Task: estimate the r2SCAN meta-GGA result for TaTlTeO$_{6}$ [P312, #149].
Answer: density of states effective mass for electrons 0.77 m₀, N$_{c}$ at 300 K 1.7e+19 per cm³, energy difference between the first and second conduction bands 2.39 eV, hole effective mass m$_{p}$* 0.78 m₀, DOS effective mass m*$_{DOS}$ (holes) 0.89 m₀ and effective density of states for holes at T = 300 K 2.1e+19 per cm³

Q: What does r2SCAN+U give for VMn$_{2}$Tl$_{3}$F$_{9}$ [P-3m1, #164]?
A: The density of states effective mass for electrons is 0.73 m₀, the N$_{c}$ at 300 K is 1.6e+19 per cm³, the ΔE to next CB (same spin) is 1.04 eV, the energy separation to the opposite-spin conduction band minimum is 0.06 eV, the DOS effective mass m*$_{DOS}$ (holes) is 34 m₀ and the effective density of states for holes at T = 300 K is 4.9e+21 per cm³.

Task: estimate the r2SCAN meta-GGA result for Ti$_{2}$Pu$_{2}$O$_{7}$ [C2/m, #12].
Answer: density of states effective mass for electrons 6.4 m₀, N$_{c}$ at 300 K 4.1e+20 per cm³, ΔE to next CB (same spin) 0.03 eV, DOS effective mass m*$_{DOS}$ (holes) 22 m₀, effective density of states for holes at T = 300 K 2.5e+21 per cm³ and VB1–VB2 splitting in the spin channel of the VBM 0.02 eV

Task: estimate the r2SCAN+rVV10 result for Fr$_{2}$PoBr$_{4}$Cl$_{2}$ [I4/mmm, #139].
Answer: density of states effective mass for electrons 1.4 m₀, N$_{c}$ at 300 K 4.1e+19 per cm³, energy difference between the first and second conduction bands 0.89 eV, hole effective mass m$_{p}$* 1.7 m₀, DOS effective mass m*$_{DOS}$ (holes) 3.6 m₀ and effective density of states for holes at T = 300 K 1.7e+20 per cm³

Task: estimate the r2SCAN+U result for Zn3Fe8GaO16 [Pm].
Answer: density of states effective mass for electrons 1.8 m₀, N$_{c}$ at 300 K 6e+19 per cm³, ΔE to next CB (same spin) 0.11 eV, energy separation to the opposite-spin conduction band minimum 0.13 eV, hole effective mass m$_{p}$* 3.4 m₀ and DOS effective mass m*$_{DOS}$ (holes) 3.1 m₀

Q: What does r2SCAN+U+rVV10 give for CoRbBr$_{3}$ [P6$_{3}$/mmc, #194]?
A: The density of states effective mass for electrons is 11 m₀, the N$_{c}$ at 300 K is 9.5e+20 per cm³, the ΔE to next CB (same spin) is 0.00 eV, the hole effective mass m$_{p}$* is 2.1 m₀, the DOS effective mass m*$_{DOS}$ (holes) is 5.7 m₀ and the effective density of states for holes at T = 300 K is 3.4e+20 per cm³.

Task: estimate the r2SCAN+U result for Mg2WMoO6 [P21/c].
Answer: density of states effective mass for electrons 1.0 m₀, N$_{c}$ at 300 K 2.7e+19 per cm³, ΔE to next CB (same spin) 0.26 eV, energy separation to the opposite-spin conduction band minimum 0.36 eV, hole effective mass m$_{p}$* 4.9 m₀ and DOS effective mass m*$_{DOS}$ (holes) 3.7 m₀

Task: estimate the r2SCAN+rVV10 result for KPbAsCl6 [P312].
Answer: density of states effective mass for electrons 0.85 m₀, N$_{c}$ at 300 K 2e+19 per cm³, energy difference between the first and second conduction bands 0.44 eV, hole effective mass m$_{p}$* 3.1 m₀, DOS effective mass m*$_{DOS}$ (holes) 2.7 m₀ and effective density of states for holes at T = 300 K 1.1e+20 per cm³

Task: estimate the r2SCAN meta-GGA result for MnMg$_{2}$LaH$_{8}$ [P-3m1, #164].
Answer: density of states effective mass for electrons 1.2 m₀, N$_{c}$ at 300 K 3.2e+19 per cm³, energy difference between the first and second conduction bands 0.00 eV, hole effective mass m$_{p}$* 2.8 m₀, DOS effective mass m*$_{DOS}$ (holes) 9.2 m₀ and effective density of states for holes at T = 300 K 7e+20 per cm³

Task: estimate the r2SCAN+U result for Rb2VO(P2O7) [P212121].
Answer: density of states effective mass for electrons 15 m₀, N$_{c}$ at 300 K 1.5e+21 per cm³, ΔE to next CB (same spin) 0.00 eV, energy separation to the opposite-spin conduction band minimum 0.71 eV, hole effective mass m$_{p}$* 28 m₀ and DOS effective mass m*$_{DOS}$ (holes) 11 m₀

Q: What does r2SCAN+rVV10 give for C5H4O4 [Cmcm]?
A: The density of states effective mass for electrons is 4.2 m₀, the N$_{c}$ at 300 K is 2.2e+20 per cm³, the energy difference between the first and second conduction bands is 0.08 eV, the hole effective mass m$_{p}$* is 3.2 m₀, the DOS effective mass m*$_{DOS}$ (holes) is 4.3 m₀ and the effective density of states for holes at T = 300 K is 2.3e+20 per cm³.

Task: estimate the r2SCAN+rVV10 result for Rb4AuOBr [I4mm].
Answer: density of states effective mass for electrons 2.7 m₀, N$_{c}$ at 300 K 1.1e+20 per cm³, energy difference between the first and second conduction bands 1.12 eV, hole effective mass m$_{p}$* 1.4 m₀, DOS effective mass m*$_{DOS}$ (holes) 6.6 m₀ and effective density of states for holes at T = 300 K 4.3e+20 per cm³

Task: estimate the r2SCAN meta-GGA result for ScAsO$_{3}$ [C2/c, #15].
Answer: density of states effective mass for electrons 2.7 m₀, N$_{c}$ at 300 K 1.1e+20 per cm³, energy difference between the first and second conduction bands 0.08 eV, hole effective mass m$_{p}$* 7.7 m₀, DOS effective mass m*$_{DOS}$ (holes) 15 m₀ and effective density of states for holes at T = 300 K 1.5e+21 per cm³

Task: estimate the r2SCAN meta-GGA result for NpCrHgO$_{6}$ [C2/c, #15].
Answer: density of states effective mass for electrons 1.8 m₀, N$_{c}$ at 300 K 6e+19 per cm³, ΔE to next CB (same spin) 0.00 eV, energy separation to the opposite-spin conduction band minimum 1.26 eV, hole effective mass m$_{p}$* 2.1 m₀ and DOS effective mass m*$_{DOS}$ (holes) 1.5 m₀

Q: What does r2SCAN+rVV10 give for FrMg4Sb3 [P4/mmm]?
A: The density of states effective mass for electrons is 0.33 m₀, the N$_{c}$ at 300 K is 4.8e+18 per cm³, the energy difference between the first and second conduction bands is 0.80 eV, the hole effective mass m$_{p}$* is 1.1 m₀, the DOS effective mass m*$_{DOS}$ (holes) is 2.3 m₀ and the effective density of states for holes at T = 300 K is 8.9e+19 per cm³.

Q: What does r2SCAN meta-GGA give for ZnP$_{4}$O$_{11}$ (zinc ultraphosphate) [P-1, #2]?
A: The density of states effective mass for electrons is 0.53 m₀, the N$_{c}$ at 300 K is 9.6e+18 per cm³, the energy difference between the first and second conduction bands is 1.42 eV, the hole effective mass m$_{p}$* is 5.0 m₀, the DOS effective mass m*$_{DOS}$ (holes) is 7.1 m₀ and the effective density of states for holes at T = 300 K is 4.7e+20 per cm³.

Q: What does r2SCAN+U+rVV10 give for MnMgCl$_{4}$ [R-3m, #166]?
A: The density of states effective mass for electrons is 4.0 m₀, the N$_{c}$ at 300 K is 2e+20 per cm³, the ΔE to next CB (same spin) is 0.97 eV, the energy separation to the opposite-spin conduction band minimum is 0.92 eV, the hole effective mass m$_{p}$* is 2.8 m₀ and the DOS effective mass m*$_{DOS}$ (holes) is 3.6 m₀.

Task: estimate the r2SCAN+U result for CaCo$_{3}$P$_{4}$O$_{14}$ [P2$_{1}$/c, #14].
Answer: density of states effective mass for electrons 26 m₀, N$_{c}$ at 300 K 3.2e+21 per cm³, ΔE to next CB (same spin) 0.08 eV, hole effective mass m$_{p}$* 19 m₀, DOS effective mass m*$_{DOS}$ (holes) 9.9 m₀ and effective density of states for holes at T = 300 K 7.8e+20 per cm³

Task: estimate the r2SCAN+rVV10 result for SnNaCsBr$_{6}$ [P312, #149].
Answer: density of states effective mass for electrons 1.2 m₀, N$_{c}$ at 300 K 3.3e+19 per cm³, energy difference between the first and second conduction bands 3.35 eV, hole effective mass m$_{p}$* 17 m₀, DOS effective mass m*$_{DOS}$ (holes) 21 m₀ and effective density of states for holes at T = 300 K 2.5e+21 per cm³

Q: What does r2SCAN+rVV10 give for Gd$_{2}$Cs$_{2}$SeS$_{3}$ [P3m1, #156]?
A: The density of states effective mass for electrons is 1.0 m₀, the N$_{c}$ at 300 K is 2.5e+19 per cm³, the ΔE to next CB (same spin) is 0.00 eV, the hole effective mass m$_{p}$* is 1.1 m₀, the DOS effective mass m*$_{DOS}$ (holes) is 2.3 m₀ and the effective density of states for holes at T = 300 K is 8.7e+19 per cm³.

Q: What does r2SCAN+U give for MoNaP$_{2}$O$_{7}$ [P2$_{1}$/c, #14]?
A: The density of states effective mass for electrons is 2.6 m₀, the N$_{c}$ at 300 K is 1e+20 per cm³, the ΔE to next CB (same spin) is 0.08 eV, the DOS effective mass m*$_{DOS}$ (holes) is 19 m₀, the effective density of states for holes at T = 300 K is 2.1e+21 per cm³ and the VB1–VB2 splitting in the spin channel of the VBM is 0.04 eV.

Task: estimate the r2SCAN+rVV10 result for VMoTe4 [P-6m2].
Answer: density of states effective mass for electrons 1.9 m₀, N$_{c}$ at 300 K 6.7e+19 per cm³, ΔE to next CB (same spin) 0.69 eV, energy separation to the opposite-spin conduction band minimum 0.10 eV, hole effective mass m$_{p}$* 1.6 m₀ and DOS effective mass m*$_{DOS}$ (holes) 1.4 m₀

Task: estimate the r2SCAN+rVV10 result for Tl2MnNp2S6 [C2/m].
Answer: density of states effective mass for electrons 13 m₀, N$_{c}$ at 300 K 1.2e+21 per cm³, ΔE to next CB (same spin) 0.00 eV, hole effective mass m$_{p}$* 4.7 m₀, DOS effective mass m*$_{DOS}$ (holes) 6.2 m₀ and effective density of states for holes at T = 300 K 3.9e+20 per cm³

Q: What does r2SCAN+U give for Ti$_{7}$Fe$_{13}$O$_{30}$ [P1, #1]?
A: The density of states effective mass for electrons is 4.4 m₀, the N$_{c}$ at 300 K is 2.3e+20 per cm³, the ΔE to next CB (same spin) is 0.07 eV, the energy separation to the opposite-spin conduction band minimum is 0.19 eV, the hole effective mass m$_{p}$* is 44 m₀ and the DOS effective mass m*$_{DOS}$ (holes) is 13 m₀.